First-principles data

DFT-PBEsol predicts that RhTe in P63/mmc has a density of 9.82 g/cm³ and a states at Fermi level of 0.58 per eV per atom.

DFT (r2SCAN) predicts that rhombohedral AgZnF3 in R-3c has a density of 6.16 g/cm³.

DFT (r2SCAN) predicts that orthorhombic Ti3Pd2Si3 in Cmcm has a density of 6.11 g/cm³, a cohesive energy of 5.32 eV/atom and a states at Fermi level of 0.619 per eV per atom.

DFT (r2SCAN) gives orthorhombic NbRuB3 in Cmcm a density of 7.99 g/cm³, an energy above competing phases of -4 meV/atom, a cohesive energy of 6.86 eV/atom and a states at Fermi level of 0.41 per eV per atom.

DFT (r2SCAN) predicts that monoclinic Th2CoIrSi2 in Cm has a density of 10.60 g/cm³, an energy above competing phases of 47 meV/atom, a cohesive energy of 6.36 eV/atom and a states at Fermi level of 0.69 per eV per atom.

r2SCAN+D4 predicts that trigonal PtPo2 in P-3m1 has a density of 12.21 g/cm³, an energy above competing phases of -56 meV/atom and a states at Fermi level of 0.43 per eV per atom.

DFT (r2SCAN) gives tetragonal AgAlSiSe4 in I-4 a density of 4.45 g/cm³, an energy above competing phases of 10 meV/atom and a cohesive energy of 3.67 eV/atom.

r2SCAN+rVV10 predicts that tetragonal YOTeBr in P4/nmm has a density of 5.37 g/cm³, an energy above competing phases of 53 meV/atom, a cohesive energy of 5.19 eV/atom and a states at Fermi level of 0.10 per eV per atom.